1. SiO2 (space group I-4m2), Ag substituting for Si (site 1 of 2), 20% Ag: PBE+D3(BJ) total magnetic moment per cell 1 μ_B, highest spin magnetic moment among all atomic sites 0.324 μ_B
2. In2Ga2S3Se (space group Pm, #6), substitutional Pb impurity at the In site (next to 1 Ga, 2 S and 1 Se), 1-in-8 replacement: LDA total magnetic moment per cell 0.984 μ_B, highest spin magnetic moment among all atomic sites 0.166 μ_B
3. Mg6ZnS7 (space group R-3m, #166), neutral S antisite on the Mg site (site 3 of 3), 42-atom supercell: r²SCAN+D3(BJ) total magnetic moment per cell 2 μ_B, highest spin magnetic moment among all atomic sites 0.620 μ_B
4. ScAl3O6 (space group R3, #146), neutral vacancy on the Sc sublattice, 40-atom supercell: LDA total magnetic moment per cell 3 μ_B, highest spin magnetic moment among all atomic sites 0.372 μ_B
5. rutile nickel fluoride (space group P4_2/mnm, #136), neutral O interstitial, 24-atom supercell: vdW-DF-cx total magnetic moment per cell 0.000 μ_B, highest spin magnetic moment among all atomic sites 1.607 μ_B
6. KAlSeTe (space group Fmmm, #69), substitutional Pb impurity at the Al site, 1-in-8 replacement: PBE (remark: doubtful) total magnetic moment per cell 0.327 μ_B, highest spin magnetic moment among all atomic sites 0.039 μ_B
7. In2GaP2Sb (space group P3m1, #156), neutral vacancy on the P sublattice (site 4 of 4), 36-atom supercell: PBEsol (remark: doubtful) total magnetic moment per cell 0.097 μ_B, highest spin magnetic moment among all atomic sites 0.012 μ_B
8. copper chromium disulfide (space group R3m, #160), substitutional Al impurity at the Cr site, 1-in-7 replacement: PBE total magnetic moment per cell 18 μ_B, highest spin magnetic moment among all atomic sites 3.034 μ_B